Computed values

r2SCAN ΔSCF on r2SCAN+rVV10 geometries predicts that a B atom (in B2H5; bonded to 3 H and B, and to 2 Mo of the surface) of reacted B2H6 (split into B2H5 (on Mo) and H (on Mo)) on uncovered (110) face of molybdenum (coverage 0.89 per nm²) (remark: not checked against measurements; other products may be lower) has a core-level B 1s binding-energy shift (relative to B bonded to 4 H and B in gaseous B2H6, after adding the adsorbate-free surface's work function) of -3.55 eV, an initial-state part of the B 1s shift (relative to B bonded to 4 H and B in gaseous B2H6, after adding the adsorbate-free surface's work function) of 0.13 eV and a final-state (screening) part of the B 1s shift (relative to B bonded to 4 H and B in gaseous B2H6, after adding the adsorbate-free surface's work function) of -3.68 eV.
LAK on r2SCAN geometries gives an O atom (bonded to 2 Ga and 1 Zn at 1.82 to 1.94 Å) in amorphous InGaZnO_x (In/Ga/Zn molar ratio 1/4/1) (defect-free, quenched sample 1) (remark: such values missed their lab check; a learned potential made the glass) a quadrupole coupling C_Q of ¹⁷O of 5.39 MHz.
harmonic transition-state theory on rev-vdW-DF2 gives scission of OSiO* into SiO* and O* on the (011) face of PtSi terminated by Si (axes b < a < c) (remark: this method missed its lab check on barriers; the surface itself rearranges) a log10 of the backward rate constant in s⁻¹ (300 °C, per site at unit coverages) of 11.1.
HSE06 ΔSCF on r2SCAN+rVV10 geometries predicts that a surface Hf atom (bonded to 6 O, and to Br of the adsorbate; 3.1 Å below the adsorbate-free surface's top heavy atom) beside intact adsorbed HfBr4 on HfO2 (amorphous, 6.7 surface OH per nm²) (coverage 0.84 per nm²) (remark: its lab check passed, but had no case like this; one small patch, and a learned potential made the glass; less sure for a transition metal in a compound) has a core-level Hf 4f7/2 binding-energy shift (relative to the substrate's own line) of 0.52 eV.
DFT-PBEsol predicts that perovskite SrHfO3 with 1 Y for Hf and 1 F for O in 8 formula units (lowest arrangement found, stress-free, space group P1, pseudocubic axes a ≤ b ≤ c) (remark: the same calculation in PBEsol on the r2SCAN+rVV10 structure missed its lab check) has an optical permittivity along a of 4.25, an optical permittivity along b of 4.33 and an optical permittivity along c of 4.33.
PBEsol ΔSCF on r2SCAN+rVV10 geometries predicts that a surface W atom (bonded to 5 O; 2.4 Å below the surface's top heavy atom; one of 4 alike) of clean monoclinic WO3(001) surface (remark: its lab check passed, but had no case like this; its calibration, in a metal, may not carry over; functionals disagree widely; less sure for a transition metal in a compound) has a core-level W 4f7/2 binding energy (from the vacuum level, calibrated to one measured line) of 41.37 eV.
PBEsol + Boltzmann transport with a constant mean free path predicts that the platinum germanide Pt3Ge2 (space group Cmcm) (r2SCAN structure, axes a < c < b) (remark: the same calculation in r2SCAN missed its lab check) has an apparent carrier density from the size of the mean Hall coefficient at 295 K of 22.4 ×10²² cm⁻³ and a Hall mobility at 295 K per nm of mean free path of 0.213 cm²/(V s).
r2SCAN (VASP) predicts that Ru on Al's site at the coherent twin boundary on (111) in Al3Sc (space group Pm-3m) (a mirror twin) has a Bader charge of Ru (on the site nearest the fault plane) of -2.6 e, a shortest Ru-Al distance (on the site nearest the fault plane) of 2.696 Å, a displacement of Ru off its site (on the site nearest the fault plane) of 0.12 Å, a Bader charge of Ru (far from the fault) of -2.6 e, a shortest Ru-Al distance (far from the fault) of 2.752 Å and a displacement of Ru off its site (far from the fault) of 0.01 Å.
r2SCAN+rVV10 gives monoclinic (P21/c) Hf0.5Zr0.5O2 where Y and Gd occupy 6.25% and 6.25% of the cation sites and compensating vacancies occupy 3.12% of the O sites (stress-free, one quasi-random Hf14Zr14Y2Gd2O62 cell) a mean Bader charge of Y of 2.24 e, a mean Bader charge of Hf of 2.71 e, a mean Bader charge of Zr of 2.68 e, a mean Bader charge of Gd of 2.20 e and a mean Bader charge of O of -1.36 e.
transition-state theory with Eckart tunneling on PW6B95-D3(BJ)//ωB97X-D3(BJ) gives the homogeneous gas-phase silylation step PtCl2(CO)2 + SiH2Cl2 → Pt(SiHCl2)Cl(CO)2 + HCl (remark: not checked against measurements; a lower saddle may exist) a log10 of the rate constant in cm³ molecule⁻¹ s⁻¹ (100 °C, high-pressure limit) of -31.8, a log10 of the rate constant in cm³ molecule⁻¹ s⁻¹ (200 °C, high-pressure limit) of -28.3, a log10 of the rate constant in cm³ molecule⁻¹ s⁻¹ (300 °C, high-pressure limit) of -26.0 and a log10 of the rate constant in cm³ molecule⁻¹ s⁻¹ (400 °C, high-pressure limit) of -24.3.
DFT (LDA) gives MgO in the rock-salt structure ((111) film at +1% biaxial strain, space group R-3m, pseudocubic axes a ≤ b ≤ c, single domain at 0 K and fixed strain) (remark: not checked against measurements; r2SCAN+rVV10 misses the rise in permittivity seen in real (Be,Mg)O films) a permittivity between fields of ±1 MV/cm (normal to the film) of 9.82, a polarization induced by 1 MV/cm (normal to the film) of 0.78 μC/cm² and an energy density stored at 1 MV/cm (normal to the film) of 0.39 J/cm³.
r2SCAN+rVV10 predicts that Fe in an interstitial position in 2H-WSe2 (remark: a lower state may be missing) has a unpaired electrons (charge +1) of 3, a unpaired electrons (charge 0) of 2, a unpaired electrons (charge -1) of 1, a local moment on the Fe atom (charge +1, in its PAW sphere) of 2.53 μB, a local moment on the Fe atom (charge 0, in its PAW sphere) of 1.96 μB and a local moment on the Fe atom (charge -1, in its PAW sphere) of 1.70 μB.
DFT-r2SCAN predicts that tetragonal (P42/nmc) HfO2 co-doped with Y on 12.5% and Ti on 6.25% of the cation sites, with compensating vacancies on 3.12% of the O sites (stress-free, one quasi-random Hf26Y4Ti2O62 cell) (remark: not checked against measurements; the tetragonal cell is distorted, and is tetragonal only on average) has a shortest edge of the pseudocubic cell of 5.086 Å, a middle edge of the pseudocubic cell of 5.125 Å and a longest edge of the pseudocubic cell of 5.132 Å.
DFT-HSE06 gives Se on P's site in free-standing monolayer phosphorene (remark: such values missed their lab check) a transition level above valence band (+1/0) of 0.37 eV, a transition level below conduction band (+1/0) of 1.23 eV and a transition level relative to the vacuum level (+1/0) of -5.09 eV.
DFT-r2SCAN predicts that Cu3Au-type TaIr3 (remark: not checked against measurements) has a squared Drude plasma energy of 28.9 eV².
ωB97M(2)//PBE0-D3(BJ) predicts that the gas-phase reaction Ge(NH2)2(NMe2)2 → Ge(NH2)(NMe2)2 + NH2 (remark: not checked against measurements) has a bond dissociation enthalpy at 298 K of 369.4 kJ/mol.